Computed values

According to r2SCAN+rVV10, the reaction O-H* + HfCpCl3 → O-HfCl3* + CpH (HfCpCl3 = trichloro(cyclopentadienyl)hafnium) on amorphous SiO2 with 4.1 OH/nm² (1.45 nm² supercell) (remark: not checked against measurements; includes a surface proton's move; one patch of a glass that a learned potential made; the reference surface relaxed to a lower form; the slab has a lower form) has a ΔE_r for forming the adsorbed products from the non-interacting reactants of -1.15 eV, a reaction energy from the separated reactants to the separated products of -0.46 eV and an E_des of the gaseous product of 0.69 eV.
At the optB88-vdW//rev-vdW-DF2 level, the reaction Al(CH3)2* + WO2Cl2* → Al(CH3)2Cl* + WO2Cl* on W(110) (remark: this method puts whole depositions too far uphill; a pose with a barely broken bond is lower) shows a reaction energy at infinite separation of the adsorbed species of -0.35 eV.
According to rev-vdW-DF2//r2SCAN+rVV10, the reaction [C5H7O2]* + AlMe2(OiPr) → Me* + [C5H7O2]AlMe(OiPr)* (AlMe2(OiPr) = isopropoxodimethylaluminium) at a full inhibitor layer of acetylacetone (enol) (bound by Hacac + OH* → C5H7O2* + H2O; 3.6 per nm²) on amorphous Al2O3 with 7.2 OH/nm² (1.11 nm² supercell) (remark: not checked against measurements; a product has no bond to the surface, and might desorb; one patch of a glass that a learned potential made; the slab has a lower form) has a ΔE_r for forming the adsorbed products from the non-interacting reactants of -2.27 eV.
According to r2SCAN+rVV10//rev-vdW-DF2, CH2CHCH* → CHCHCH* + H* on the Al-terminated θ-CuAl2(001) surface (remark: not checked against measurements) has a reaction energy at infinite separation of the adsorbed species of 0.50 eV.
According to rev-vdW-DF2//r2SCAN+rVV10, the reaction RuO4 → RuO3* + O* (dissociative adsorption) on Ru(0001) surface, no adsorbates or surface termination groups (1.01 nm² surface cell) (remark: not checked against measurements; a further reaction gives a lower product) has an energy of reaction, from isolated reactants to product of -4.90 eV.
At the r2SCAN+rVV10//rev-vdW-DF2 level, the reaction HI* + O* → OH* + I* on Si-terminated MnP-type RhSi(011) (axes b < a < c) (remark: not checked against measurements) shows a reaction energy at infinite separation of the adsorbed species of -2.52 eV.
According to rev-vdW-DF2, the reaction Rh(hfac)(CO)2* + O* → Rh(hfac)(CO)* + CO2* on Rh(211) (hfac: hexafluoroacetylacetonate) (remark: this method puts whole depositions too far uphill) has a reaction energy at infinite separation of the adsorbed species of 0.13 eV.
At the r2SCAN+rVV10//rev-vdW-DF2 level, the loss of one Cl ligand (Al(Me-amd)Cl2* → Al(Me-amd)Cl* + Cl*) on the Al/Ir-terminated IrAl(110) slab (Me-amd: N,N'-dimethylacetamidinate) (remark: this method puts whole depositions too far uphill) shows a reaction energy at infinite separation of the adsorbed species of -0.01 eV.